First-principles data

We ran one-shot HSE06 on r²SCAN+rVV10 orbitals and geometries on a freestanding AlN thin film with (10-10) orientation and 6 cation layers derived from the wurtzite structure (P63mc) (3×2 cell, bare, doped with 1 Sc for Al per 92 Å² cell, dopants in the second cation layer) (remark: the same calculation in r2SCAN+rVV10 missed its lab check) and found that its E_seg relative to the middle of the film (negative means favorable) is -0.118 eV per Sc.